With PW6B95-D3(BJ)//ωB97X-D3(BJ), we obtain for an intermediate of the gas-phase ligand exchange Ir(acac)(CO)2 + SiH2Cl2 → IrH(CO)2 + SiHCl2OC(CH3)(CHC(CH3)(O)) (singlet, whose only reacting bonds are the old Ir-O and the new Ir-H, off the path; acac: acetylacetonate) (remark: not checked against measurements) an enthalpy at 298 K relative to the separated reactants of -37.6 kJ/mol.
With PW6B95-D3(BJ)//ωB97X-D3(BJ), we obtain for the TiBr4···SiH3 pre-reaction complex for gas-phase abstraction leading to TiBr3 + SiH3Br (S = 1/2) (remark: not checked against measurements) an enthalpy at 298 K relative to the separated reactants of -7.9 kJ/mol.